According to PBE0-D3(BJ)/SMD//B3LYP-D4, the NH3-assisted hydrolysis of the Si–F bond in Si(OH)3-F in aqueous solution (3 additional explicit water molecules, 1 M etchant, associative mechanism) (remark: this method missed its lab check) has a Gibbs energy of the reactant complex relative to the separated reactants (25 °C) of 6.0 kJ/mol, a Gibbs energy of the first transition state relative to the separated reactants (Si-O forms, 25 °C) of 38.3 kJ/mol, a Gibbs energy of the first intermediate relative to the separated reactants (adduct, 25 °C) of 22.1 kJ/mol, a Gibbs energy of the second transition state relative to the separated reactants (H transfer, 25 °C) of 28.3 kJ/mol, a Gibbs energy of the second intermediate relative to the separated reactants (adduct, 25 °C) of 10.8 kJ/mol and a Gibbs energy of the third transition state relative to the separated reactants (Si-F breaks, 25 °C) of 30.9 kJ/mol.
At the r²SCAN level, S at the coincidence interface of Cu(111) with O-terminated α-quartz SiO2(0001) (most stable site, one solute atom per 0.66 nm², matched at 4:1 surface cells, rotated by 0°, SiO2 strained by 2.8% and 2.8%) (remark: an idealized interface, with no sites tried inside the SiO2) shows a shortest S-Cu distance from the solute of 2.26 Å, a Bader charge of the S solute of -0.77 e and a Voronoi volume of the S solute of 13.7 Å³.
At the PBE0-D3(BJ)//ωB97X-D3(BJ) level, the gas-phase ion-pair formation e⁻ + SnMe2I → SnMe2⁺ + I⁻ + e⁻ (remark: not checked against measurements) shows a thermochemical threshold energy at 0 K of 6.57 eV.
According to transition-state theory on optB88-vdW//r²SCAN+rVV10, the reaction O-H* + Ru(tmm)(CO)3 → O-Ru(CO)3(tmm·H)* (Ru(tmm)(CO)3 = tricarbonyl(trimethylenemethane)ruthenium) at a full inhibitor layer of acetic acid (bound by AcOH + OH* → C2H3O2* + H2O; 5.4 per nm²), less one molecule per cell, on a-Al2O3 with an OH site density of 7.2 sites/nm² (1.11 nm² periodic slab, gas held at 10 Pa) (remark: not checked against measurements; one patch of a glass that a learned potential made; the product can fall back, so it assumes a further step that takes 1 s; the reference layer relaxed to a lower form; the slab has a lower form; with estimated vibrations) has a log10 of the net rate per site in s⁻¹, ignoring competing reactions (150 °C) of -22.5, a log10 of the net rate per site in s⁻¹, ignoring competing reactions (250 °C) of -20.9 and a log10 of the net rate per site in s⁻¹, ignoring competing reactions (350 °C) of -19.8.
According to ωB97M-V//ωB97X-D3(BJ), the SiH3SiH⁻ + SiH3 dissociation channel of gas-phase SiH(SiH3)2⁻ (remark: not checked against measurements) has a dissociation energy at 0 K of 3.17 eV.
At the r²SCAN+rVV10 level, the reaction Mo(cht)(CO)3 → Mo(cht)(CO)2* + CO (Mo(cht)(CO)3 = tricarbonyl(cycloheptatriene)molybdenum) on amorphous MoO3 with 4.1 OH per nm² (a model of molybdenum's native oxide) (1.46 nm² cell) (remark: this method missed its lab check on barriers; from a constrained structure, not a true saddle; one patch of a glass that a learned potential made) shows a transition-state energy (relative to the separated reactants) of -0.72 eV.
At the HSE06 level, a carbon-for-oxygen substitution in rock-salt magnesium oxide (defect charge +1, electron spin 3/2, local symmetry close to Oh) shows a net spin on all the C atoms of 2.21 electrons, a net spin on all the Mg atoms of 0.28 electrons and a net spin on all the O atoms of 0.51 electrons.
At the ωB97M-V//ωB97X-D3(BJ) level, the reaction (CH2SiH3)2⁺(g) → SiH3CH2CH2SiH2(g) + H⁺(g) (parent molecule: 1,4-disilabutane) (remark: not checked against measurements) shows a dissociation energy at 0 K of 8.30 eV.
According to rev-vdW-DF2, cyclo[C(CH2CH3)CH2CH2CH2CH2]* → cyclo[C(CH2CH3)CH2CH2CH2CH]* + H* on Ni-terminated δ-Ni2Si(100) (axes b < a < c) (remark: not checked against measurements) has a reaction energy (each species adsorbed separately) of -0.41 eV.
According to r²SCAN + a Boltzmann size-effect model, Al2Zn2Ca (space group No. 139) (orientation-averaged, single crystal, diffuse surface scattering (p = 0)) (remark: not checked against measurements; its bulk resistivity comes from a calculation that missed its lab check) has a square-wire resistivity at 295 K (5 nm wide) of 32.1 μΩ cm, a square-wire resistivity at 295 K (10 nm wide) of 20.3 μΩ cm, a square-wire resistivity at 295 K (20 nm wide) of 14.3 μΩ cm and a square-wire resistivity at 295 K (50 nm wide) of 10.8 μΩ cm.
According to transition-state theory on rev-vdW-DF2//r²SCAN+rVV10, tricarbonyl(trimethylenemethane)ruthenium adsorbed on a full inhibitor layer of butyltrihydroxysilane (bound by Si(nBu)(OH)3 + H* → SiC4H11O2* + H2O; 2.8 per nm²) on a-SiO2 with an OH site density of 4.1 sites/nm² (lateral cell area: 1.45 nm²) (remark: not checked against measurements; one patch of a glass that a learned potential made; the slab has a lower form; with estimated vibrations) has a Arrhenius activation energy of molecular desorption (250 °C) of 0.47 eV, a log10 of the rate constant of molecular desorption in s⁻¹ (150 °C) of 11.9 and a log10 of the rate constant of molecular desorption in s⁻¹ (250 °C) of 13.0.
According to transition-state theory on r²SCAN+rVV10, one H2 molecule in hydrogenated amorphous SiC with 42 atomic percent hydrogen (simulated as Si40C44H60) (at the bottleneck of one simulation cell, in a ring of 9 Si and 9 C, centered 1.65 Å from the nearest atom of the unperturbed glass, shortest contact H–H 1.85 Å) (remark: not checked against measurements; the glass is a bond-switching model; uncertain by an order of magnitude or more; a real film may be far more permeable) has a log10 of the permeability in mol/(m s Pa) (that cell's, dilute gas, 25 °C) of -28.2, a log10 of the permeability in mol/(m s Pa) (that cell's, dilute gas, 200 °C) of -22.6 and a log10 of the permeability in mol/(m s Pa) (that cell's, dilute gas, 400 °C) of -19.8.
At the r²SCAN level, a Zn atom (bonded to 4 O; 3.60 Å from the defect) at an O vacancy (charge +2; the missing O was bonded to 1 In and 2 Ga; nearest metals In at 2.0 Å, Ga at 2.6 Å, Ga at 2.7 Å, Zn at 3.1 Å and Zn at 3.3 Å) in non-crystalline In–Ga–Zn oxide with [In]:[Ga]:[Zn] = 2:1:1 (remark: not checked against measurements; a learned potential made the glass; without the cell's charged background, about 0.2 eV higher per unit of positive charge; with the core hole its sign may differ) shows an initial-state Zn 1s binding-energy shift (relative to its element's mean in the defect-free film) of 0.11 eV and an initial-state Zn 1s binding-energy shift (relative to the same atom without the defect) of 0.11 eV.
According to PBEsol ΔSCF on r²SCAN geometries, an arsenic-for-silicon substitution in β-silicon nitride (charge -3, atom: Si with 4 N at 1.71 to 1.79 Å and 1 As at 2.39 Å, 2.4 Å from the defect) (remark: such values missed their lab check; the frozen core may make Si's shifts 10 to 20% too large) has a core-level Si 2p binding-energy shift (relative to the perfect crystal) of -2.10 eV.
At the CCSD(T)//ωB97X-D3(BJ) level, gaseous AlH(NMe3) (name: hydrido(trimethylamine)aluminium) (remark: not checked against measurements) shows a vertical ionization energy of 6.61 eV and an adiabatic ionization energy of 6.26 eV.
At the HSE06-D3(BJ)//r²SCAN+rVV10 level, the reaction SiH2Cl* + H* → SiH2* + HCl(g) (elimination from an adsorbed fragment; the group's Cl leaves with the other site's H, and its Si atom bonds to that site) at two bonded surface atoms (Si-SiH2Cl and Si-H) on otherwise H-covered Si(110) (1.25 nm² cell) (remark: not checked against measurements) shows a reaction energy (to the separated products) of 2.52 eV, a reaction energy (to the adsorbed products, before desorption) of 2.29 eV and a desorption energy of the gaseous product of 0.23 eV.